Crystal	Symmetry	Theory	Result
niobium indium carbide MAX phase	-	phonons alone in r2SCAN, at 300 K	conduction-electron mean free path at 300 K calculated with r2SCAN plus any correction for spin-orbit interaction 6.6 nm; phonon-limited electrical resistivity at 300 K (r2SCAN, including any spin-orbit correction) 24.16 μΩ-cm
ScZr2N3	P-3m1	phonons alone in r2SCAN, at 300 K	conduction-electron mean free path at 300 K calculated with r2SCAN plus any correction for spin-orbit interaction 6.3 nm; phonon-limited electrical resistivity at 300 K (r2SCAN, including any spin-orbit correction) 17.07 μΩ-cm
LaPdCd2	Cmcm	phonons alone in r2SCAN, at 300 K	conduction-electron mean free path at 300 K calculated with r2SCAN plus any correction for spin-orbit interaction 7.5 nm; phonon-limited electrical resistivity at 300 K (r2SCAN, including any spin-orbit correction) 31.28 μΩ-cm
molybdenum monophosphide	Pnma	phonons alone in r2SCAN, at 300 K	conduction-electron mean free path at 300 K calculated with r2SCAN plus any correction for spin-orbit interaction 4.0 nm; phonon-limited electrical resistivity at 300 K (r2SCAN, including any spin-orbit correction) 42.76 μΩ-cm
CuSb	P63/mmc	the Boltzmann equation for a metal (on r2SCAN's electron-phonon coupling, with PBEsol's spin-orbit correction)	conduction-electron mean free path at 300 K calculated with r2SCAN plus any correction for spin-orbit interaction 6.8 nm; phonon-limited electrical resistivity at 300 K (r2SCAN, including any spin-orbit correction) 14.67 μΩ-cm; ρ(300 K) for 8 nm × 8 nm wire (r2SCAN, SOC-corrected where applicable) 26.6 μΩ-cm; Drude relaxation time at 300 K (r2SCAN, with any spin-orbit correction) 6.2 fs; ratio of the largest to the smallest principal resistivity 1.04; phonon-limited resistivity along the most conductive direction at 300 K 14.27 μΩ-cm
Zr2AlC MAX phase	-	phonons alone in r2SCAN, at 300 K	conduction-electron mean free path at 300 K calculated with r2SCAN plus any correction for spin-orbit interaction 8.5 nm; phonon-limited electrical resistivity at 300 K (r2SCAN, including any spin-orbit correction) 23.47 μΩ-cm
Ba2PtGe3	Fmmm	the Boltzmann equation for a metal (on r2SCAN's electron-phonon coupling, with PBEsol's spin-orbit correction)	conduction-electron mean free path at 300 K calculated with r2SCAN plus any correction for spin-orbit interaction 3.2 nm; intrinsic (phonon-limited) resistivity ρ at 300 K 132.53 μΩ-cm; ρ(300 K) for 8 nm × 8 nm wire (r2SCAN, SOC-corrected where applicable) 134.2 μΩ-cm; Drude relaxation time at 300 K (r2SCAN, with any spin-orbit correction) 7.9 fs; resistivity anisotropy ρ_max/ρ_min (r2SCAN, with any spin-orbit correction) 4.24; lowest principal value of ρ_e-ph at 300 K from r2SCAN with any correction for spin-orbit interaction 93.83 μΩ-cm
Zr2NiGa3	Cm	phonons alone in r2SCAN, at 300 K	conduction-electron mean free path at 300 K calculated with r2SCAN plus any correction for spin-orbit interaction 4.8 nm; phonon-limited electrical resistivity at 300 K (r2SCAN, including any spin-orbit correction) 41.43 μΩ-cm
α-niobium subcarbide	Pnma	phonons alone in r2SCAN, at 300 K	conduction-electron mean free path at 300 K calculated with r2SCAN plus any correction for spin-orbit interaction 12.2 nm; phonon-limited electrical resistivity at 300 K (r2SCAN, including any spin-orbit correction) 36.11 μΩ-cm
SrAg2	Imma	phonons alone in r2SCAN, at 300 K	conduction-electron mean free path at 300 K calculated with r2SCAN plus any correction for spin-orbit interaction 19.2 nm; phonon-limited electrical resistivity at 300 K (r2SCAN, including any spin-orbit correction) 10.17 μΩ-cm
CaPt3B	P4mm	the Boltzmann equation for a metal (on r2SCAN's electron-phonon coupling, with PBEsol's spin-orbit correction)	conduction-electron mean free path at 300 K calculated with r2SCAN plus any correction for spin-orbit interaction 7.6 nm; intrinsic (phonon-limited) resistivity ρ at 300 K 23.33 μΩ-cm; ρ(300 K) for 8 nm × 8 nm wire (r2SCAN, SOC-corrected where applicable) 32.5 μΩ-cm; Drude relaxation time at 300 K (r2SCAN, with any spin-orbit correction) 10.8 fs; resistivity anisotropy ρ_max/ρ_min (r2SCAN, with any spin-orbit correction) 1.11; lowest principal value of ρ_e-ph at 300 K from r2SCAN with any correction for spin-orbit interaction 21.85 μΩ-cm
Sc6AsS5	C2/m	phonons alone in r2SCAN, at 300 K	conduction-electron mean free path at 300 K calculated with r2SCAN plus any correction for spin-orbit interaction 3.9 nm; intrinsic (phonon-limited) resistivity ρ at 300 K 30.56 μΩ-cm
YPtGe	Pnma	the Boltzmann equation for a metal (on r2SCAN's electron-phonon coupling, with PBEsol's spin-orbit correction)	conduction-electron mean free path at 300 K calculated with r2SCAN plus any correction for spin-orbit interaction 5.6 nm; phonon-limited electrical resistivity at 300 K (r2SCAN, including any spin-orbit correction) 37.94 μΩ-cm; ρ(300 K) for 8 nm × 8 nm wire (r2SCAN, SOC-corrected where applicable) 37.1 μΩ-cm; Drude relaxation time at 300 K (r2SCAN, with any spin-orbit correction) 8.8 fs; ratio of the largest to the smallest principal resistivity 2.21; phonon-limited resistivity along the most conductive direction at 300 K 24.96 μΩ-cm
ZrAuGa	P-6m2	the Boltzmann equation for a metal (on r2SCAN's electron-phonon coupling, with PBEsol's spin-orbit correction)	conduction-electron mean free path at 300 K calculated with r2SCAN plus any correction for spin-orbit interaction 15.0 nm; phonon-limited electrical resistivity at 300 K (r2SCAN, including any spin-orbit correction) 58.67 μΩ-cm; ρ(300 K) for 8 nm × 8 nm wire (r2SCAN, SOC-corrected where applicable) 110.7 μΩ-cm; τ_Drude(300 K) 17.83 fs; resistivity anisotropy ρ_max/ρ_min (r2SCAN, with any spin-orbit correction) 1.97; lowest principal value of ρ_e-ph at 300 K from r2SCAN with any correction for spin-orbit interaction 49.06 μΩ-cm
Th2Ge3Sb	Cmmm	the Boltzmann equation for a metal (on r2SCAN's electron-phonon coupling, with PBEsol's spin-orbit correction)	conduction-electron mean free path at 300 K calculated with r2SCAN plus any correction for spin-orbit interaction 8.4 nm; phonon-limited electrical resistivity at 300 K (r2SCAN, including any spin-orbit correction) 28.74 μΩ-cm; ρ(300 K) for 8 nm × 8 nm wire (r2SCAN, SOC-corrected where applicable) 39.8 μΩ-cm; Drude relaxation time at 300 K (r2SCAN, with any spin-orbit correction) 12.0 fs; ratio of the largest to the smallest principal resistivity 3.09; phonon-limited resistivity along the most conductive direction at 300 K 21.84 μΩ-cm
dizirconium silicide	I4/mcm	phonons alone in r2SCAN, at 300 K	conduction-electron mean free path at 300 K calculated with r2SCAN plus any correction for spin-orbit interaction 9.9 nm; phonon-limited electrical resistivity at 300 K (r2SCAN, including any spin-orbit correction) 20.45 μΩ-cm